Simulation summary

Crystal, Case, Functional, Remark, Result
neutral Zn atom interacting with a neutral Pt atom in vacuum, "lowest potential curve found, separated-atom asymptote set to zero", scalar-relativistic r2SCAN, not checked against measurements, two-body interaction energy at 0.35 Å separation 8143.4 eV; two-body interaction energy at 0.4 Å separation 5540.4 eV; two-body interaction energy at 0.45 Å separation 3901.8 eV; two-body interaction energy at 0.5 Å separation 2804.9 eV; two-body interaction energy at 0.6 Å separation 1471.9 eV; two-body interaction energy at 0.7 Å separation 805.1 eV
neutral Be atom interacting with a neutral Tc atom in vacuum, "lowest potential curve found, separated-atom asymptote set to zero", scalar-relativistic CCSD(T), not checked against measurements, two-body interaction energy at 0.8 Å separation 81.72 eV; two-body interaction energy at 0.9 Å separation 49.80 eV; two-body interaction energy at 1 Å separation 30.71 eV; two-body interaction energy at 1.1 Å separation 19.24 eV; two-body interaction energy at 1.2 Å separation 11.90 eV; two-body interaction energy at 1.3 Å separation 7.382 eV
neutral O atom interacting with a neutral As atom in vacuum, "lowest potential curve found, separated-atom asymptote set to zero", scalar-relativistic LDA, not checked against measurements, two-body interaction energy at 0.45 Å separation 728.0 eV; two-body interaction energy at 0.5 Å separation 531.0 eV; two-body interaction energy at 0.6 Å separation 300.3 eV; two-body interaction energy at 0.7 Å separation 179.3 eV; two-body interaction energy at 0.8 Å separation 106.6 eV; two-body interaction energy at 0.9 Å separation 59.80 eV
neutral Li atom interacting with a neutral Pd atom in vacuum, "lowest potential curve found, separated-atom asymptote set to zero", scalar-relativistic LDA, not checked against measurements, two-body interaction energy at 0.35 Å separation 816.1 eV; two-body interaction energy at 0.4 Å separation 570.9 eV; two-body interaction energy at 0.45 Å separation 408.2 eV; two-body interaction energy at 0.5 Å separation 298.4 eV; two-body interaction energy at 0.6 Å separation 168.7 eV; two-body interaction energy at 0.7 Å separation 100.2 eV
an isolated pair of neutral P and Sn atoms, "lowest electronic state found, relative to the separate atoms", scalar-relativistic ωB97M-V, not checked against measurements, two-body interaction energy at 0.6 Å separation 817.8 eV; two-body interaction energy at 0.7 Å separation 498.4 eV; two-body interaction energy at 0.8 Å separation 300.4 eV; two-body interaction energy at 0.9 Å separation 185.0 eV; two-body interaction energy at 1 Å separation 117.6 eV; two-body interaction energy at 1.1 Å separation 76.89 eV
neutral Al atom interacting with a neutral In atom in vacuum, "lowest potential curve found, separated-atom asymptote set to zero", scalar-relativistic Hartree-Fock, not checked against measurements, two-body interaction energy at 0.2 Å separation 11323.1 eV; two-body interaction energy at 0.25 Å separation 6968.6 eV; two-body interaction energy at 0.3 Å separation 4624.4 eV; two-body interaction energy at 0.35 Å separation 3225.8 eV; two-body interaction energy at 0.4 Å separation 2282.6 eV; two-body interaction energy at 0.45 Å separation 1639.3 eV
neutral Ar atom interacting with a neutral Bi atom in vacuum, "lowest potential curve found, separated-atom asymptote set to zero", scalar-relativistic Hartree-Fock, "not checked against measurements; lacks spin-orbit coupling, which matters here", two-body interaction energy at 2.8 Å separation 1.053 eV; two-body interaction energy at 3 Å separation 0.628 eV; two-body interaction energy at 3.25 Å separation 0.327 eV; two-body interaction energy at 3.5 Å separation 0.170 eV; two-body interaction energy at 3.75 Å separation 0.087 eV
neutral In atom interacting with a neutral W atom in vacuum, "lowest potential curve found, separated-atom asymptote set to zero", scalar-relativistic ωB97M-V, "not checked against measurements; lacks spin-orbit coupling, which matters here", two-body interaction energy at 1.1 Å separation 176.4 eV; two-body interaction energy at 1.2 Å separation 116.2 eV; two-body interaction energy at 1.3 Å separation 77.40 eV; two-body interaction energy at 1.4 Å separation 51.40 eV; two-body interaction energy at 1.5 Å separation 34.10 eV; two-body interaction energy at 1.6 Å separation 22.61 eV
neutral Se atom interacting with a neutral Sb atom in vacuum, "lowest potential curve found, separated-atom asymptote set to zero", scalar-relativistic MP2, not checked against measurements, two-body interaction energy at 1.3 Å separation 55.09 eV; two-body interaction energy at 1.4 Å separation 35.83 eV; two-body interaction energy at 1.5 Å separation 22.63 eV; two-body interaction energy at 1.6 Å separation 13.55 eV; two-body interaction energy at 1.8 Å separation 3.188 eV; two-body interaction energy at 2 Å separation -1.239 eV
neutral Te atom interacting with a neutral Pb atom in vacuum, "lowest potential curve found, separated-atom asymptote set to zero", scalar-relativistic MP2, "not checked against measurements; lacks spin-orbit coupling, which matters here", two-body interaction energy at 1.2 Å separation 153.9 eV; two-body interaction energy at 1.3 Å separation 99.97 eV; two-body interaction energy at 1.4 Å separation 65.30 eV; two-body interaction energy at 1.5 Å separation 42.54 eV; two-body interaction energy at 1.6 Å separation 27.29 eV; two-body interaction energy at 1.8 Å separation 9.806 eV
an isolated pair of neutral S and Sn atoms, "lowest electronic state found, relative to the separate atoms", scalar-relativistic ωB97M-V, not checked against measurements, two-body interaction energy at 2 Å separation -4.368 eV
neutral Cu atom interacting with a neutral Cd atom in vacuum, "lowest potential curve found, separated-atom asymptote set to zero", scalar-relativistic Hartree-Fock, not checked against measurements, two-body interaction energy at 0.3 Å separation 8719.6 eV; two-body interaction energy at 0.35 Å separation 5855.1 eV; two-body interaction energy at 0.4 Å separation 4075.6 eV; two-body interaction energy at 0.45 Å separation 2942.8 eV; two-body interaction energy at 0.5 Å separation 2115.5 eV; two-body interaction energy at 0.6 Å separation 1111.1 eV